LAK on r2SCAN geometries predicts that an O atom (bonded to 1 In and 3 Zn; 3.75 Å from the defect) at an O vacancy (charge 0; the missing O was bonded to 1 In, 1 Ga and 1 Zn; nearest metals Ga at 1.5 Å, In at 1.9 Å, Zn at 3.0 Å, Zn at 3.4 Å and Zn at 3.7 Å) in a-InGaZnO4 at a low density of 5.24 g/cm³ (remark: such values missed their lab check; a learned potential made the glass) has a NQCC C_Q for ¹⁷O of 2.08 MHz.